At the DFT-LDA level, Pb₂SnCdTe₄ (lead tin cadmium telluride) [R3m, no. 160] (R3m atomic arrangement with 20% mixed pairs) (remark: doubtful: it includes the strain energy of another functional's geometry) shows a ΔE vs. R3̄m order of 1.925 meV atom⁻¹.
At the HSE06 hybrid DFT level, CaZrN₂ (calcium zirconium nitride) [R3̄m, no. 166] (P2/m atomic arrangement with 50% mixed pairs) (remark: doubtful: it includes the strain energy of another functional's geometry) shows a ΔE vs. R3̄m order of 0.005 meV atom⁻¹.